{"compound": "organosilicate glass (SiCOH) with 25% of its bridges as Si-CH2-Si (Si32C16O48H32 model)", "system": "one N2 molecule, migration bottleneck in a single cell, within a ring of 7 Si, 1 C and 6 O, nearest atom of the unperturbed glass 1.53 Å from the center, N–H the shortest contact at 2.38 Å", "method": "r2SCAN on r2SCAN+rVV10 geometries", "remark": "not checked against measurements; the glass is a bond-switching model; the top is approximate, as no saddle converged", "permeation energy barrier ΔE_perm (top of the easiest pathway through the glass, with the free gas as zero) [eV]": 1.16, "migration barrier from the lowest-energy site to the highest saddle point on the most favorable path through the glass [eV]": 1.23}
{"compound": "OSG (SiCOH) with two methyl groups per three Si atoms (modeled as Si27C18O45H54)", "system": "one Ar atom, single-cell bottleneck, center-to-nearest-atom distance 1.71 Å in the pristine glass, closest approach 2.58 Å between Ar and H", "method": "rev-vdW-DF2 on r2SCAN+rVV10 geometries", "remark": "not checked against measurements; the glass is a bond-switching model", "permeation energy barrier ΔE_perm (top of the easiest pathway through the glass, with the free gas as zero) [eV]": 0.06, "migration barrier from the lowest-energy site to the highest saddle point on the most favorable path through the glass [eV]": 0.24}
{"compound": "amorphous Si40C44H60 (SiC:H, [H] = 42 at.%)", "system": "one Kr atom, bottleneck site of one supercell, within a ring formed by 9 Si and 9 C atoms, centred 1.42 Å from the closest atom of the undistorted network, shortest contact Kr···H = 2.16 Å", "method": "r2SCAN+rVV10", "remark": "not checked against measurements; the glass is a bond-switching model", "permeation energy barrier ΔE_perm (top of the easiest pathway through the glass, with the free gas as zero) [eV]": 2.79, "migration barrier from the lowest-energy site to the highest saddle point on the most favorable path through the glass [eV]": 3.14, "ΔZPE (permeation barrier) [eV]": 0.02}
{"compound": "BPSG with an atomic ratio B:P:Si = 3:2:14 (modeled as Si28B6P4O75)", "system": "one Kr atom, bottleneck ring of one model cell (5 Si, 1 B, 1 P, 7 O), center-to-nearest-atom distance 2.05 Å in the undisturbed glass, minimum contact distance 2.66 Å (Kr···O)", "method": "PBE0-D3(BJ) on r2SCAN+rVV10 geometries", "remark": "not checked against measurements; the glass is a bond-switching model", "permeation energy barrier ΔE_perm (top of the easiest pathway through the glass, with the free gas as zero) [eV]": 1.63, "migration barrier from the lowest-energy site to the highest saddle point on the most favorable path through the glass [eV]": 1.75}
{"compound": "carbon-doped oxide (SiCOH) with one CH3 per Si (amorphous Si22C22O33H66 model)", "system": "one H2O molecule, single-cell bottleneck, center-to-nearest-atom distance 1.62 Å in the pristine glass, closest approach 1.94 Å between H and O", "method": "rev-vdW-DF2 on r2SCAN+rVV10 geometries", "remark": "not checked against measurements; the glass is a bond-switching model", "permeation energy barrier ΔE_perm (top of the easiest pathway through the glass, with the free gas as zero) [eV]": -0.07, "migration barrier from the lowest-energy site to the highest saddle point on the most favorable path through the glass [eV]": 0.42}
{"compound": "a-Si4O5N2", "system": "one HCl molecule, at the bottleneck of one simulation cell, within a ring of 7 Si, 3 N and 4 O, centered 2.23 Å from the nearest atom of the unperturbed glass, shortest contact H···O 1.62 Å", "method": "r2SCAN on r2SCAN+rVV10 geometries", "remark": "not checked against measurements; a learned potential made the glass; for the intact gas, which may also react with the glass; the top is approximate, as no saddle converged", "permeation energy barrier ΔE_perm (top of the easiest pathway through the glass, with the free gas as zero) [eV]": 1.63, "migration barrier from the lowest-energy site to the highest saddle point on the most favorable path through the glass [eV]": 1.54}
{"compound": "SiO2 (amorphous, densified)", "system": "one Ne atom", "method": "rev-vdW-DF2 on r2SCAN+rVV10 geometries", "remark": "not checked against measurements; the glass is a bond-switching model", "permeation energy barrier ΔE_perm (top of the easiest pathway through the glass, with the free gas as zero), median value for 5 cells [eV]": 1.04, "median diffusion activation energy ED (5 cells, maximum along the most favourable pathway through the glass, measured from the most stable site) [eV]": 1.08}
{"compound": "a-SiOCN (11 at.% H, Si40O40N18C10H14 supercell)", "system": "one CO2 molecule, site: one cell's bottleneck, ring: 10 Si, 3 C, 7 O, center to nearest atom of undisturbed glass: 1.48 Å, shortest contact: O–H 2.06 Å", "method": "r2SCAN+rVV10", "remark": "not checked against measurements; the glass is a bond-switching model; for the intact gas, which may also react with the glass", "permeation energy barrier ΔE_perm (top of the easiest pathway through the glass, with the free gas as zero) [eV]": 0.58, "migration barrier from the lowest-energy site to the highest saddle point on the most favorable path through the glass [eV]": 1.12, "ΔZPE (permeation barrier) [eV]": 0.04}
{"compound": "Si32P4O74 model of phosphosilicate glass with one phosphorus atom per eight silicon atoms", "system": "one HF molecule, at the bottleneck of one simulation cell, within a ring of 8 Si, 1 P and 9 O, centered 2.24 Å from the nearest atom of the unperturbed glass, shortest contact H···O 1.51 Å", "method": "rev-vdW-DF2 on r2SCAN+rVV10 geometries", "remark": "not checked against measurements; the glass is a bond-switching model", "permeation energy barrier ΔE_perm (top of the easiest pathway through the glass, with the free gas as zero) [eV]": 0.17, "migration barrier from the lowest-energy site to the highest saddle point on the most favorable path through the glass [eV]": 0.84}
{"compound": "amorphous Si42C10O64 cell representing H-free SiOC with 9 at.% C", "system": "one HF molecule, at the bottleneck of one simulation cell, within a ring of 10 Si, 1 C and 9 O, centered 2.41 Å from the nearest atom of the unperturbed glass, shortest contact H···O 1.63 Å", "method": "r2SCAN+rVV10", "remark": "not checked against measurements; the glass is a bond-switching model; for the intact gas, which may also react with the glass; one of the path's saddles is unconfirmed, so the barrier may be too low", "permeation energy barrier ΔE_perm (top of the easiest pathway through the glass, with the free gas as zero) [eV]": -0.21, "migration barrier from the lowest-energy site to the highest saddle point on the most favorable path through the glass [eV]": 0.38, "ΔZPE (permeation barrier) [eV]": 0.08}
{"compound": "hydrogenated amorphous silicon nitride (SiN:H) with 20% H (modelled as Si44N62H26)", "system": "one He atom", "method": "r2SCAN+rVV10", "remark": "not checked against measurements; the glass is a bond-switching model", "permeation energy barrier ΔE_perm (top of the easiest pathway through the glass, with the free gas as zero), median value for 5 cells [eV]": 0.69, "zero-point-corrected permeation barrier (maximum along the most favorable pathway through the glass, referenced to the isolated gas-phase species, median of 5 simulation cells) [eV]": 0.76, "median diffusion activation energy ED (5 cells, maximum along the most favourable pathway through the glass, measured from the most stable site) [eV]": 0.63, "E_diff incl. ZPE (top of easiest path through the glass vs. lowest site, median of 5 cells) [eV]": 0.66}
{"compound": "hydrogenated amorphous silicon carbonitride (SiCN:H) with 21% H (modelled as Si46N32C26H28)", "system": "one N2 molecule", "method": "r2SCAN on r2SCAN+rVV10 geometries", "remark": "not checked against measurements; the glass is a bond-switching model; for the intact gas, which may also react with the glass; may be too low, as a cell with no path isn't counted; in some cells the gas only turns or shifts at the saddle, or the gas is partly an ion, which semilocal DFT favours, or the top is approximate, as no saddle converged", "permeation energy barrier ΔE_perm (top of the easiest pathway through the glass, with the free gas as zero), median value for 4 cells [eV]": 2.29}